Simulation summary

1. Y4Bi2AsTe (space group P2/m): r²SCAN+rVV10 band center ε_5p − E_F of occupied Te states -4.48 eV
2. KCuHfTeSe2 (space group P21/m): r²SCAN+rVV10 band center ε_5s − E_F of occupied Te states -11.84 eV, tellurium 5p occupation number per atom 4.7, band center ε_5p − E_F of occupied Te states -3.29 eV, selenium 4p occupation number per atom 4.8, band center ε_4p − E_F of occupied Se states -3.85 eV
3. La₈Bi₃SbTe₄ (space group R-3m, rhombohedral): r²SCAN+rVV10 band center ε_5s − E_F of occupied Te states -12.13 eV, tellurium 5p occupation number per atom 4.4, band center ε_5p − E_F of occupied Te states -3.92 eV
4. Ce₅P₄S (space group Immm, orthorhombic): r2SCAN band center ε_3p − E_F of occupied S states -4.30 eV